{"formula": "free-standing α-Al2O3(0001) slab (corundum, R-3c) with 8 cation layers", "case": "Miller indices referred to a 4.8 × 4.8 × 13.0 Å cell, 1 H2O adsorbed per 20 Å² surface cell on each side", "xc": "r2SCAN on r2SCAN+rVV10 geometries", "remark": "not checked against measurements", "ΔE vs. bulk α phase (R-3c) + free H2O at 0 K [meV per cation]": 82.7}